DFT results

[HSE06] wurtzite AlN [P63mc], Ca on Al's site next to Hf on Al's site, charge -1, spin 1/2, about C1 symmetry, nucleus: Ca with 4 N at 2.19 to 2.24 Å, part of the defect, 3.11 Å from the atom with the most spin (remark: the isotropic part lacks core polarization): smallest-magnitude principal value of the ⁴³Ca hyperfine tensor = 0.16 MHz, middle principal ⁴³Ca hyperfine interaction constant by absolute value = 0.48 MHz, largest-magnitude principal value of the ⁴³Ca hyperfine tensor = -2.49 MHz
[HSE06] m-HfO2, Ca_Hf–Ti_Hf complex, charge -1, spin 1/2, about C1 symmetry, nucleus: Ca with 7 O at 2.19 to 2.53 Å, part of the defect, 4.51 Å from the atom with the most spin (remark: this charge is never the stable one; the isotropic part lacks core polarization): smallest-magnitude principal value of the ⁴³Ca hyperfine tensor = -2.80 MHz, middle principal ⁴³Ca hyperfine interaction constant by absolute value = -2.80 MHz, largest-magnitude principal value of the ⁴³Ca hyperfine tensor = -5.43 MHz